HSE06+rVV10 on r2SCAN+rVV10 geometries run on single Ca adatom on free-standing monolayer h-BN with an H-terminated six-atom ring vacancy (6 rim atoms, one H each), adsorption site, 72-atom periodic sheet finished: HOMO energy relative to the vacuum level on the atom's side = -3.59 eV, LUMO energy relative to the vacuum level on the atom's side = -1.87 eV
r2SCAN+rVV10 run on lone potassium atom on a free-standing one-layer h-BN membrane with a 21.8° pentagon/heptagon tilt grain boundary of the B-B bonded type, deposited from above, final relaxed position, 96 atoms in the periodic sheet (remark: the cell has a second, opposite boundary) finished: HOMO energy relative to the vacuum level on the atom's side = -2.25 eV, LUMO energy relative to the vacuum level on the atom's side = -1.64 eV
HSE06+rVV10 on r2SCAN+rVV10 geometries run on one Zr atom on free-standing monolayer 1T-HfS2 with two S vacancies, one in each face and as close as they can be, where it lands, in a periodic sheet of 46 atoms finished: HOMO energy relative to the vacuum level on the atom's side = -5.60 eV, LUMO energy relative to the vacuum level on the atom's side = -4.75 eV
HSE06+rVV10 on r2SCAN+rVV10 geometries run on Ag adatom on free-standing 1H-WSe2 monolayer with a WSe_6 vacancy, one W removed with all six nearest Se, adsorption site, 74-atom periodic sheet finished: HOMO energy relative to the vacuum level on the atom's side = -5.55 eV, LUMO energy relative to the vacuum level on the atom's side = -4.81 eV
r2SCAN+rVV10 run on single Li atom on unsupported 1H-phase MoTe2 monolayer with one substitutional O at an upper-face Te site, deposited from above, final relaxed position, 63 atoms in the periodic sheet finished: HOMO energy relative to the vacuum level on the atom's side = -4.15 eV, LUMO energy relative to the vacuum level on the atom's side = -3.74 eV
r2SCAN+rVV10 run on one Ni atom on a free-standing GaSe monolayer missing one Se atom from its upper face, deposited from above, final relaxed position, 63 atoms in the periodic sheet finished: HOMO energy relative to the vacuum level on the atom's side = -5.92 eV, LUMO energy relative to the vacuum level on the atom's side = -3.88 eV
HSE06+rVV10 on r2SCAN+rVV10 geometries run on isolated Ir atom on a suspended pristine 1H-MoS2 monolayer, adsorption site, 81-atom periodic sheet finished: HOMO energy relative to the vacuum level on the atom's side = -5.76 eV, LUMO energy relative to the vacuum level on the atom's side = -4.81 eV
HSE06+rVV10 on r2SCAN+rVV10 geometries run on single Ti atom on freestanding monolayer 1H-MoS2 with a top-and-bottom S pair both substituted by O, adsorption site, 81-atom periodic sheet finished: HOMO energy relative to the vacuum level on the atom's side = -4.84 eV, LUMO energy relative to the vacuum level on the atom's side = -4.01 eV
r2SCAN+rVV10 run on single Cr atom on free-standing ML 1H-WS2 with an in-plane S divacancy, both vacancies in the top face at adjacent sites, deposited from above, final relaxed position, 79 atoms in the periodic sheet finished: HOMO energy relative to the vacuum level on the atom's side = -5.13 eV, LUMO energy relative to the vacuum level on the atom's side = -4.52 eV
HSE06+rVV10 on r2SCAN+rVV10 geometries run on one Re atom on free-standing monolayer 1T-HfS2 with two S vacancies, one in each face and as close as they can be, where it lands, in a periodic sheet of 46 atoms (remark: the spin state depends on the k-mesh) finished: HOMO energy relative to the vacuum level on the atom's side = -5.18 eV, LUMO energy relative to the vacuum level on the atom's side = -4.80 eV
HSE06+rVV10 on r2SCAN+rVV10 geometries run on one Ta atom on an ideal, vacancy-free InSe ML membrane (freestanding), adsorption site, 64-atom periodic sheet finished: HOMO energy relative to the vacuum level on the atom's side = -5.63 eV, LUMO energy relative to the vacuum level on the atom's side = -4.50 eV
HSE06+rVV10 on r2SCAN+rVV10 geometries run on one Bi atom on a free-standing 1H-MoSe2 monolayer with an Se tetravacancy, two adjacent sites vacant in both the top and bottom faces, adsorption site, 77-atom periodic sheet finished: HOMO energy relative to the vacuum level on the atom's side = -5.53 eV, LUMO energy relative to the vacuum level on the atom's side = -4.76 eV
r2SCAN+rVV10 run on one Mn atom on a free-standing octahedral (1T) ZrS2 monolayer missing one S atom from the upper face and a nearest S atom from the lower face, adsorption site, 46-atom periodic sheet (remark: the spin state depends on the k-mesh) finished: HOMO energy relative to the vacuum level on the atom's side = -5.04 eV, LUMO energy relative to the vacuum level on the atom's side = -4.91 eV
HSE06+rVV10 on r2SCAN+rVV10 geometries run on single K atom on unsupported 1H-phase MoTe2 monolayer with one substitutional O at an upper-face Te site, deposited from above, final relaxed position, 63 atoms in the periodic sheet finished: HOMO energy relative to the vacuum level on the atom's side = -4.26 eV, LUMO energy relative to the vacuum level on the atom's side = -3.34 eV
r2SCAN+rVV10 run on single Na adatom on free-standing monolayer h-BN with an H-terminated six-atom ring vacancy (6 rim atoms, one H each), adsorption site, 72-atom periodic sheet finished: HOMO energy relative to the vacuum level on the atom's side = -3.13 eV, LUMO energy relative to the vacuum level on the atom's side = -1.91 eV
HSE06+rVV10 on r2SCAN+rVV10 geometries run on one Rh atom on a substrate-free 1T-PtSe2 single layer with an isolated Se vacancy in the upper atomic plane of Se, deposited from above, final relaxed position, 47 atoms in the periodic sheet finished: HOMO energy relative to the vacuum level on the atom's side = -6.04 eV, LUMO energy relative to the vacuum level on the atom's side = -4.16 eV